Calculated properties

Ca₃Pd₂In₃Ge in P6̄2m, No. 189, (101̄0) slab, 13.1 Å thick layer by DFT (r2SCAN) -> WF 3.08 eV
MnPt₂Ni₉ in P3̄m1, No. 164, (0001) slab, 6.2 Å thick layer by DFT-PBEsol -> WF 5.25 eV
Ti₃CuAl₂ in P2/m, No. 10, (001) slab, 20.5 Å thick layer by hybrid DFT (HSE06) -> WF 4.16 eV
YScIr in Pnma, No. 62, (001) slab, 12.8 Å thick layer by HISS -> WF 2.94 eV
Ag₄Cu in P4/mmm, No. 123, (110) slab, 6.1 Å thick layer by DFT-PBEsol -> WF 4.47 eV
SrPtSb in P6̄m2, No. 187, (112̄0) slab, 6.8 Å thick layer by DFT (LDA) -> WF 4.01 eV
HfFeGe in I4/mmm, No. 139, (001) slab, 19.7 Å thick layer by r²SCAN+rVV10 -> WF 3.47 eV
MgHfPtZn in F-43m, (110) surface, 4.5 Å film by hybrid DFT (HSE06) -> WF 4.11 eV